Simulation summary

free-standing (111) slab of polar orthorhombic (Pca21) ZrO$_{2}$ with 3 cation layers, polar along c, each face carrying 4 × 2 F in place of 4 O per 46 Å²; PBEsol on r2SCAN+rVV10 geometries (remark: not checked against measurements); ΔE$_{bulk}$ of the parent phase relative to the m-phase (P21/c) 52.3 meV per cation
free-standing (001) slab of tetragonal (P42/nmc) HfO$_{2}$ with 6 cation layers, hkl in the 3.6 × 3.6 × 5.2 Å cell setting, 1×2 surface supercell, pristine surfaces; PBEsol on r2SCAN+rVV10 geometries (remark: not checked against measurements); ΔE$_{bulk}$ of the parent phase relative to the m-phase (P21/c) 134.8 meV per cation
a free-standing (100) film of 8 cation layers cut from tetragonal (P42/nmc) Hf0.5Zr0.5O2, indexed on a 3.6 × 3.6 × 5.2 Å cell, Hf and Zr in alternate planes, with 3 H2O taken up on each face per 37 Å² cell; PBEsol on r2SCAN+rVV10 geometries (remark: not checked against measurements); ΔE$_{bulk}$ of the parent phase relative to the m-phase (P21/c) 106.7 meV per cation